Task: estimate the HSE06 result for tetragonal Hf2FeNiAs2 (I-42d).
Answer: calculated smallest direct band-gap energy Eg,dir 1.87 eV

Task: estimate the G0W0@r2SCAN (with r2SCAN's spin-orbit coupling added) result for orthorhombic Ba3Be4Si4B4O21 (Pmn21).
Answer: calculated lowest direct energy gap at the G0W0 level including spin–orbit interaction 9.23 eV and calculated energy of the minimum direct gap above Eg in G₀W₀ with SO coupling 0.19 eV

Q: What does r2SCAN give for tetragonal Sr4La5C18 (P4/mmm)?
A: The min. optical phonon freq. (Γ point) is 42 cm⁻¹ and the frequency of the highest optical mode at q = 0 neglecting LO–TO splitting is 1803 cm⁻¹.

Q: What does r2SCAN+rVV10 give for the (210) surface of Ag2GaNbO2(AsO4)2 (Pna21) (remark: perhaps lowered by a distortion)?
A: The surface formation energy is 1.0 J/m².

Task: estimate the r2SCAN result for In2GaAlP4 (I-42m).
Answer: mean atomic volume 23 Å3/atom

Q: What does r2SCAN+U, with HSE06's ε∞ give for orthorhombic TiV2O6 (Pmn21)?
A: The maximum phonon frequency ω_max at Γ (with NAC) is 885 cm⁻¹ and the highest principal index of refraction is 2.62.

Q: What does r2SCAN give for NdZn2GaGe (I4mm)?
A: The mean atomic volume is 19 Å3/atom.

Task: estimate the r2SCAN+rVV10 result for Cs3(P2O2F10)(PF6) (P-1).
Answer: formation energy from the elements -2.8 eV atom⁻¹

Task: estimate the r2SCAN+U result for orthorhombic VWO4 (Cmmm).
Answer: formation energy from the elements -2.3 eV atom⁻¹

Q: What does r2SCAN+rVV10 give for tetragonal Zr3Nb4In (P4/mmm)?
A: The calculated band gap Eg is 0.0 eV.

Q: What does r2SCAN+rVV10 give for ullmannite-type BiIrTe (temperature: 300)?
A: The lattice thermal conductivity along the most conductive direction at 300 K (BTE, r2SCAN) is 13.66 W/m·K, the direction-averaged phonon thermal conductivity of the isotopically pure crystal at 300 K from the Boltzmann transport equation with r2SCAN is 13.84 W/m·K, the 4-phonon to total scattering rate ratio for heat-carrying modes (phonon BTE, r2SCAN, 300 K) is 3.4 %, the mean free path above which phonons carry half of the heat at 300 K (Boltzmann transport, r²SCAN) is 128.8 nm, the κL along a at 300 K (BTE, r2SCAN) is 13.66 W/m·K and the lattice contribution to the thermal conductivity along b at 300 K (Boltzmann transport, r2SCAN meta-GGA) is 13.66 W/m·K.

Q: What does r2SCAN give for trigonal Al2WO6 (P-31m)?
A: The κL along a at 300 K (BTE, r2SCAN) is 21.39 W/m·K, the lattice contribution to the thermal conductivity along b at 300 K (Boltzmann transport, r2SCAN meta-GGA) is 21.39 W/m·K, the lattice contribution to the c-axis thermal conductivity at 300 K from Boltzmann transport theory at the r2SCAN level is 25.80 W/m·K, the mean free path above which phonons carry half of the heat at 300 K (Boltzmann transport, r²SCAN) is 66.4 nm, the direction-averaged phonon thermal conductivity of the isotopically pure crystal at 300 K from the Boltzmann transport equation with r2SCAN is 23.10 W/m·K and the 4-phonon to total scattering rate ratio for heat-carrying modes (phonon BTE, r2SCAN, 300 K) is 2.2 %.

Q: What does r2SCAN+rVV10 give for rhombohedral In3SeS3 (R-3m)?
A: The mean atomic volume is 24 Å3/atom.

Task: estimate the r2SCAN result for Ti2O2F (I4/mmm) (no spin).
Answer: mean atomic volume 10 Å3/atom

Q: What does HSE06 give for orthorhombic Ba5SrO6 (Cmmm)?
A: The calculated band gap Eg is 3.4 eV.

Q: What does r2SCAN give for orthorhombic LaGaN2 (Cmcm)?
A: The formation energy from the elements is -1.1 eV atom⁻¹.